First-principles data

gas-phase oxidative addition of CH₃OH to Ir(CH₂CHCH₂)(CO)₂ to form IrH(CH₂CHCH₂)(CH₃O)(CO)₂ by transition-state theory with Eckart tunneling on PBE0-D3(BJ)//ωB97X-D3(BJ) (remark: the same calculation in ωB97M-V missed its lab check on rates; may be far slower at low pressure) → log10 k at 100 °C (high-pressure limit, k in cm³ molecule⁻¹ s⁻¹) -33.2, log10 k at 200 °C (high-pressure limit, k in cm³ molecule⁻¹ s⁻¹) -29.4, log10 k at 300 °C (high-pressure limit, k in cm³ molecule⁻¹ s⁻¹) -26.8, log10 k at 400 °C (high-pressure limit, k in cm³ molecule⁻¹ s⁻¹) -24.9
the gas-phase protolysis Pt(CH3)2(CO)2 + HCOOH → Pt(HCOO)(CH3)(CO)2 + CH4 by transition-state theory with Eckart tunneling on r2SCAN-D4//ωB97X-D3(BJ) (remark: the same calculation in ωB97M-V missed its lab check on rates) → log10 k at 100 °C (high-pressure limit, k in cm³ molecule⁻¹ s⁻¹) -27.9, log10 k at 200 °C (high-pressure limit, k in cm³ molecule⁻¹ s⁻¹) -25.1, log10 k at 300 °C (high-pressure limit, k in cm³ molecule⁻¹ s⁻¹) -23.3, log10 k at 400 °C (high-pressure limit, k in cm³ molecule⁻¹ s⁻¹) -21.9
reaction of ZrCl₃F with HF to form ZrCl₂F₂ and HCl in the gas phase by transition-state theory with Eckart tunneling on CCSD(T)//ωB97X-D3(BJ) (remark: the same calculation in ωB97M-V missed its lab check on rates; its basis overbinds saddles with such heavy atoms, so the barrier is probably too low) → log10 k at 100 °C (high-pressure limit, k in cm³ molecule⁻¹ s⁻¹) -13.5, log10 k at 200 °C (high-pressure limit, k in cm³ molecule⁻¹ s⁻¹) -13.4, log10 k at 300 °C (high-pressure limit, k in cm³ molecule⁻¹ s⁻¹) -13.3, log10 k at 400 °C (high-pressure limit, k in cm³ molecule⁻¹ s⁻¹) -13.2
the gas-phase protolysis Ga(C2H5)3 + HBr → Ga(C2H5)2Br + C2H6 by transition-state theory with Eckart tunneling on PW6B95-D3(BJ)//ωB97X-D3(BJ) (remark: the same calculation in ωB97M-V missed its lab check on rates) → log10 k at 100 °C (high-pressure limit, k in cm³ molecule⁻¹ s⁻¹) -14.1, log10 k at 200 °C (high-pressure limit, k in cm³ molecule⁻¹ s⁻¹) -14.0, log10 k at 300 °C (high-pressure limit, k in cm³ molecule⁻¹ s⁻¹) -13.8, log10 k at 400 °C (high-pressure limit, k in cm³ molecule⁻¹ s⁻¹) -13.7
reaction of CrO₂Cl₂ with Si₂Cl₆ to form CrO₂(SiCl₃)Cl and SiCl₄ in the gas phase by transition-state theory with Eckart tunneling on PW6B95-D3(BJ)//ωB97X-D3(BJ) (remark: not checked against measurements) → log10 k at 100 °C (high-pressure limit, k in cm³ molecule⁻¹ s⁻¹) -43.3, log10 k at 200 °C (high-pressure limit, k in cm³ molecule⁻¹ s⁻¹) -37.4, log10 k at 300 °C (high-pressure limit, k in cm³ molecule⁻¹ s⁻¹) -33.6, log10 k at 400 °C (high-pressure limit, k in cm³ molecule⁻¹ s⁻¹) -30.8
reaction of Si(CH₃)₄ with HBr to form SiBr(CH₃)₃ and CH₄ in the gas phase by transition-state theory with Eckart tunneling on PW6B95-D3(BJ)//ωB97X-D3(BJ) (remark: the same calculation in ωB97M-V missed its lab check on rates) → log10 k at 100 °C (high-pressure limit, k in cm³ molecule⁻¹ s⁻¹) -31.5, log10 k at 200 °C (high-pressure limit, k in cm³ molecule⁻¹ s⁻¹) -27.5, log10 k at 300 °C (high-pressure limit, k in cm³ molecule⁻¹ s⁻¹) -24.9, log10 k at 400 °C (high-pressure limit, k in cm³ molecule⁻¹ s⁻¹) -23.1
gas-phase abstraction Ru(cymene)(chd) + CH3 → Ru(cyclo[CH2CHCHCHCHCH])(cymene) + CH4, chd: 1,3-cyclohexadiene, cymene: p-cymene by transition-state theory with Eckart tunneling on ωB97M-V//ωB97X-D3(BJ) (remark: not checked against measurements) → log10 k at 100 °C (high-pressure limit, k in cm³ molecule⁻¹ s⁻¹) -17.8, log10 k at 200 °C (high-pressure limit, k in cm³ molecule⁻¹ s⁻¹) -17.0, log10 k at 300 °C (high-pressure limit, k in cm³ molecule⁻¹ s⁻¹) -16.3, log10 k at 400 °C (high-pressure limit, k in cm³ molecule⁻¹ s⁻¹) -15.9
reaction of NiCl₂ with SiH₂Cl₂ to form Ni(SiHCl₂)Cl and HCl in the gas phase by transition-state theory with Eckart tunneling on PW6B95-D3(BJ)//ωB97X-D3(BJ) (ωB97X-V for some structures) (remark: not checked against measurements; needs a change of spin, so may be far slower; another path, which needs no crossing of spins, may set the rate) → base-10 logarithm of the bimolecular rate constant in cm³ molecule⁻¹ s⁻¹ for the singlet path at 100 °C in the high-pressure limit -24.0, base-10 logarithm of the bimolecular rate constant in cm³ molecule⁻¹ s⁻¹ for the singlet path at 200 °C in the high-pressure limit -21.8, base-10 logarithm of the bimolecular rate constant in cm³ molecule⁻¹ s⁻¹ for the singlet path at 300 °C in the high-pressure limit -20.3, base-10 logarithm of the bimolecular rate constant in cm³ molecule⁻¹ s⁻¹ for the singlet path at 400 °C in the high-pressure limit -19.2
the gas-phase abstraction Ta((CH3)3CN)(N(CH3)2)3 + OH → Ta(CH3C(CH2)(CH3)N)(N(CH3)2)3 + H2O by transition-state theory with Eckart tunneling on PBE0-D3(BJ)//ωB97X-D3(BJ) (remark: not checked against measurements; overstated, as the saddle lies below the reactants; the pair may be trapped as a complex) → log10 k at 100 °C (high-pressure limit, k in cm³ molecule⁻¹ s⁻¹) -10.3, log10 k at 200 °C (high-pressure limit, k in cm³ molecule⁻¹ s⁻¹) -10.9, log10 k at 300 °C (high-pressure limit, k in cm³ molecule⁻¹ s⁻¹) -11.2, log10 k at 400 °C (high-pressure limit, k in cm³ molecule⁻¹ s⁻¹) -11.4
the gas-phase silylation Ti(CH3)Cl3 + SiHCl3 → Ti(SiCl3)Cl3 + CH4 by transition-state theory with Eckart tunneling on PW6B95-D3(BJ)//ωB97X-D3(BJ) (remark: not checked against measurements) → log10 k at 100 °C (high-pressure limit, k in cm³ molecule⁻¹ s⁻¹) -31.0, log10 k at 200 °C (high-pressure limit, k in cm³ molecule⁻¹ s⁻¹) -27.8, log10 k at 300 °C (high-pressure limit, k in cm³ molecule⁻¹ s⁻¹) -25.7, log10 k at 400 °C (high-pressure limit, k in cm³ molecule⁻¹ s⁻¹) -24.1
the gas-phase protolysis Si(OCH3)(OH)3 + H2O → Si(OH)4 + CH3OH by transition-state theory with Eckart tunneling on r2SCAN-D4//ωB97X-D3(BJ) (remark: the same calculation in ωB97M-V missed its lab check on rates) → log10 k at 100 °C (high-pressure limit, k in cm³ molecule⁻¹ s⁻¹) -24.3, log10 k at 200 °C (high-pressure limit, k in cm³ molecule⁻¹ s⁻¹) -22.3, log10 k at 300 °C (high-pressure limit, k in cm³ molecule⁻¹ s⁻¹) -21.0, log10 k at 400 °C (high-pressure limit, k in cm³ molecule⁻¹ s⁻¹) -20.0
gas-phase formation of AlH(CH₃)₂ and SiCl(CH₃)₃ from Al(CH₃)₂Cl and SiH(CH₃)₃ via ligand exchange by transition-state theory with Eckart tunneling on ωB97M-V//ωB97X-D3(BJ) (remark: not checked against measurements) → log10 k at 100 °C (high-pressure limit, k in cm³ molecule⁻¹ s⁻¹) -25.1, log10 k at 200 °C (high-pressure limit, k in cm³ molecule⁻¹ s⁻¹) -23.0, log10 k at 300 °C (high-pressure limit, k in cm³ molecule⁻¹ s⁻¹) -21.7, log10 k at 400 °C (high-pressure limit, k in cm³ molecule⁻¹ s⁻¹) -20.7